DFT results

[optB88-vdW//r2SCAN+rVV10] methyl-functionalized amorphous SiO2 (model of SiOCH) with 2.8 Si-CH3/nm² and 1.4 OH/nm², inhibitor layer of pivalic acid (bound by tBuCOOH + OH* → C5H9O2* + H2O), 1.45 nm² cell (remark: r2SCAN+rVV10 missed its lab check on layers' densities and losses; another form might fill its gaps; one patch of a glass that a learned potential made; the slab may have a lower form; this layer may not form): saturation coverage (until sites run out or further molecules gain over 0.6 eV less than the first) = 1.4 molecules per nm²
[optB88-vdW//rev-vdW-DF2] the reaction HCO* → CO* + H* on Al/Sc-terminated Al3Sc(111) (remark: the same calculation in rev-vdW-DF2 missed its lab check): activation barrier from the adsorbed reactant = 0.97 eV
[r2SCAN ΔSCF] amorphous InGaZnO4, O atom (neighbours In at 2.10 Å (which has 5 O), In at 2.12 Å (5 O), In at 2.13 Å (5 O); 2.85 Å from the defect) at an O vacancy (charge +2; the missing O was bonded to 1 In, 1 Ga and 1 Zn; nearest metals Zn at 2.3 Å, In at 2.6 Å, Ga at 2.7 Å, Zn at 3.2 Å and In at 3.4 Å) (remark: not checked against measurements; a learned potential made the glass; without the cell's charged background, about 0.2 eV higher per unit of positive charge): core-level O 1s binding-energy shift (relative to its element's mean in the defect-free film) = 0.10 eV
[HSE06+D3(BJ)] interstitial H near the interface of amorphous HfO2 on monolayer MoS2, 0.2 Å into the amorphous HfO2 from interface 1, bonded to 1 O at charge +1, bonded to 1 Hf at charge -1 (remark: one site in one model): net spin moment (charge state -1) = 0.00 μB, length of the H atom's shortest bond, to Hf (charge state -1) = 1.916 Å, intrinsic atomic orbital (IAO) charge of the H atom (charge state -1) = -0.37 e
[harmonic transition-state theory on r2SCAN+rVV10//rev-vdW-DF2] reaction Mo(CH2CHCH2)Cp(CO)2* → Mo(CH2CHCH)Cp(CO)2* + H* on Mo(110) precovered with 2.9 CH2CHCH2 per nm², 1.75 nm² cell (remark: the same calculation in rev-vdW-DF2 missed its lab check on clean surfaces' barriers; the layer rearranges into a higher form than its reference, and a lower one may exist; the search may have missed a lower arrangement of the layer; only an estimate, as no saddle converged; may be too fast, as any rise to the separated fragments isn't counted): log10 of the reaction probability per collision from the gas (300 °C, if the layer doesn't block it) = 0.0
[r2SCAN+rVV10] free-standing (111) slab of polar orthorhombic (Pca21) HfO2 with 6 cation layers, polar axis c, 1×2 cell, with 2 × (OH⁻ added on the positive face and H⁺ added on the negative face) per 90 Å² cell (remark: the same calculation in HSE06 missed its lab check; sensitive to the arrangement of H; the k-mesh can miss a band edge): ionisation energy (from the bulk band edge, polarization's positive face) = 6.86 eV, ionisation energy (from the bulk band edge, polarization's negative face) = 6.49 eV
[r2SCAN+rVV10//rev-vdW-DF2] CH4 on the (0001) surface of ruthenium precovered with 5.9 iodine atoms per nm², 1.02 nm² cell (remark: the same calculation in rev-vdW-DF2 missed its lab check on clean surfaces): adsorption energy (negative if bound) = -0.27 eV, change in adsorption energy from the clean surface (positive if weaker) = -0.09 eV
[r2SCAN+rVV10] otherwise H-covered Si(001)-2×1, reaction Cl* + H* → HCl(g) (recombinative desorption) with one atom from each of two neighbouring top atoms that aren't dimerised (SiH-Cl and SiH-H), 2.36 nm² cell: Cl-H distance at the transition state (a bond that the reaction forms) = 1.93 Å, Si-H distance at the transition state (a bond that the reaction breaks) = 1.71 Å, Si-Cl distance at the transition state (a bond that the reaction breaks) = 3.16 Å, lower bound on the transition state's imaginary frequency = 600 cm-1
[transition-state theory on HSE06-D3(BJ)//r2SCAN+rVV10 with a CCSD(T) cluster correction] β-Si3N4(0001) surface with 6.0 NH2/nm² and 6.0 NH/nm², reaction N-SiH2I* + NH2 → N-SiHI* + NH3 (hydrogen abstraction by a radical; following N-H* + SiH2I2 → N-SiH2I* + HI; the grafted Si is bonded to one NH of the surface), 1.50 nm² cell (remark: not checked against measurements): log10 of the rate constant of crossing the barrier in s⁻¹ (from the adsorbed state, 300 °C) = 9.7
[RPBE on r2SCAN geometries] W (Im-3m), In on W's site at the top of the slip by 1/2[1-11] on (110) (remark: not checked against measurements): segregation energy (on the site nearest the fault plane, negative if bound) = -0.826 eV